| crystal | space group | method | formation energy [eV atom⁻¹] | experiment |
|---|---|---|---|---|
| NaSi2N3 | P3_1 | r²SCAN | -1.01 | - |
| hexagonal tungsten trioxide | P6/mmm | r²SCAN | -2.27 | WO3 (monoclinic, P21/c): formation enthalpy = -842.7 kJ/mol, or -2.184 eV/atom (298 K) |
| W6RuC7 (tungsten ruthenium carbide) | P-6m2 | GGA-PBEsol | -0.10 | - |
| LaRuSi (lanthanum ruthenium silicide) | P4/nmm | r²SCAN | -0.85 | - |
| iron diantimonide | Pnnm | r²SCAN | 0.07 | formation enthalpy = -15.1 kJ/mol, or -0.0522 eV/atom (298 K) |
| CsK2YNb2O8 | P-3 | r²SCAN | -2.85 | - |
| Hf5Al3N | P63/mcm | r²SCAN | -0.74 | - |
| Pt-In-Sn compound Pt10In3Sn3 | R3m | r²SCAN | -0.41 | - |
| TaAl | R-3m | r²SCAN | -0.29 | TaAl (phase not stated): formation enthalpy = -19.2 kcal/mol (298 K) |
| Al31SiO48 | R3 | r²SCAN | -3.23 | - |